Simulation summary

Task: estimate the PBEsol result for orthorhombic Mo3 Si8 Zr1 (space group C222).
Answer: density 5.976 g/cm³, mean distance to the nearest neighbour 2.543 Å, lattice constant a 4.682 Å, lattice constant b 8.673 Å, lattice constant c 8.262 Å and mean distance from the Mo site to its first shell of neighbours 2.778 Å